Computed values

Compound	Case	Method	Remark	Oxygen-17 quadrupolar coupling C_Q [MHz]
am-InGaZnO$_{4}$	O atom (bonded to 1 In, 2 Ga and 1 Zn; 3.11 Å from the defect) at an O vacancy (charge 0; the missing O was bonded to 3 In and 1 Ga; nearest metals In at 1.9 Å, In at 2.0 Å, In at 2.5 Å, Ga at 2.5 Å and Ga at 2.9 Å)	LAK on r2SCAN geometries	such values missed their lab check; a learned potential made the glass	-1.98